Simulation summary

formula & symmetry & system & method & remark & result & lab value \\
\hline
chalcopyrite cadmium tin arsenide & - & - & PET-OMAD-S (machine-learned potential) & - & elastic constant C44 33.05 GPa; highest zone-centre vibration of the computed cell 222.3 cm⁻¹; Poisson's ratio (Hill average) 0.302; longitudinal speed of sound in a polycrystal 3.918 km/s; transverse speed of sound in a polycrystal 2.086 km/s; elastic Debye temperature 228.5 K & transverse speed of sound = 2.06 km/s, Debye temperature = 223 K (from elastic constants) \\
cubic Ba$_2$CdSeO$_6$ & Fm$\bar{3}$m & - & PBEsol & - & shear modulus (Hill average) 62.76 GPa; Young's modulus (Hill average) 161.8 GPa; elastic constant C11 215.6 GPa; elastic constant C12 84.38 GPa; elastic constant C44 60.94 GPa; Poisson's ratio (Hill average) 0.289 & - \\
orthorhombic Zn$_3$CdSe$_4$ & Amm2 & - & HSE06 & - & mean distance from Zn to its 4 nearest neighbours 2.489 Å & - \\
Sr4Br3ClI4 & P1 & - & r2SCAN+rVV10 & - & energy of formation -2.4 eV/atom & - \\
rhombohedral LaAuMn$_2$ & R3m & - & r2SCAN & not the ground state & net moment 1.9 μB/atom & - \\
tetragonal GaAlN$_2$ & P4/nmm & at 8 GPa & PBEsol & without LO-TO splitting & top optical phonon 739 cm-1 & - \\
NbWRhCu & Pmm2 & - & r2SCAN+SOC & - & volume 15 Å³/atom & - \\
monoclinic SnSeS$_4$ & P2/m & at 8 GPa & rVV10 & without LO-TO splitting & top optical phonon 337 cm-1 & - \\
rhombohedral copper(I) nitrate (CuNO$_3$) & R$\bar{3}$c & - & optB88-vdW & - & calculated band gap 0.3 eV & - \\
orthorhombic Nb$_2$RuMo & Pmmm & - & PET-OMAD-S (machine-learned potential) & - & shear modulus (Hill average) 73.87 GPa; Young's modulus (Hill average) 199.2 GPa; Poisson's ratio (Hill average) 0.348; longitudinal speed of sound in a polycrystal 5.627 km/s; transverse speed of sound in a polycrystal 2.715 km/s; elastic Debye temperature 361.6 K & - \\
Hf3GeSn2 & P3m1 & on the lattice of Pb3GeSn2 & LAK & doubtful: a control may not isolate what it is meant to, or may not be quite as described & density of states within about 0.2 eV of the Fermi level 0.839 states/eV per atom & - \\
monoclinic SrAu$_2$Sn$_2$ & P2$_1$/m & - & LDA & doubtful: it includes the strain energy of another functional's geometry & energy of formation -0.6 eV/atom & - \\